Simulation summary

| Compound | System | Theory | Remark | Result |
|---|---|---|---|---|
| antipolar Pbca HfO2 (001) slab in vacuum (6 cation layers) | orientation indexed to a 10.0 × 5.2 × 5.0 Å cell, clean slab, 1 substitutional Al at Hf sites with 1 interstitial H in each 52 Å² lateral cell, dopants one cation layer below the surface | PBEsol on r2SCAN+rVV10 geometries | not checked against measurements; includes a lasting rearrangement of the host; includes a move of the H to the surface | solution energy (taking up corundum and H2O and giving off monoclinic HfO2) -0.606 eV per Al; change on doping in the vacuum-level step (face near the dopants minus far face) -0.93 eV |
| a free-standing (010) film of 6 cation layers cut from polar orthorhombic (Pca21) ZrO2 | polar axis c, 2×1 cell, bare, doped with 2 Al for Zr and 1 O vacancy per 54 Å² cell, dopants in the outermost cation layer | r2SCAN on r2SCAN+rVV10 geometries | not checked against measurements | solution energy (taking up corundum and giving off monoclinic ZrO2) 0.187 eV per Al; change on doping in the vacuum-level step (face near the dopants minus far face) -0.56 eV |